First-principles data

Formula, Space group, Functional, Incompressibility [GPa]
NbMo intermetallic, No. 74, PBEsol, 232
Al2SnTe, I-42d, PBEsol, 45
Cu2CrAlO4 (copper chromium aluminum oxide), No. 12, PET-OMat-S (machine-learned potential), 161
CaCd5 intermetallic, No. 191, PBEsol, 55
Mg2Sn3PbAs4 (magnesium tin lead arsenide), No. 6, r²SCAN, 44
NaYW2O8, I-4, PET-OMAD-S (machine-learned potential), 82
NaAgLiRhH6, No. 216, LDA, 68
Ti2Rh4SiGe, No. 65, HSE06, 240
post-perovskite CaPtO3, -, PBEsol, 166
Ti5TaIr2 intermetallic, No. 115, PBEsol, 196
Ca3InO (calcium indium oxide), No. 221, LDA, 58
In5GaP4As2, No. 156, PBEsol, 64
Cu2PS4, No. 121, PET-OMat-S (machine-learned potential), 44
RbNa2CuO2, I4/mmm, PBEsol, 41
NiPdAu2Sb8 (nickel palladium gold antimonide), No. 139, PBEsol, 90
GaAl4As3Bi2, No. 160, PBEsol, 56